Simulation summary

* Tl3AlCr2Se6 (C2/m, #12): DFT (r2SCAN) μ_Al 0.05 Bohr magnetons, μ_Cr 2.98 Bohr magnetons
* Cs3SrMg2H9 (P-3m1, #164): DFT (r2SCAN) average Bader charge of Cs 0.74 e, average Bader charge of Sr 1.51 e, average Bader charge of Mg 1.65 e, average Bader charge of H -0.78 e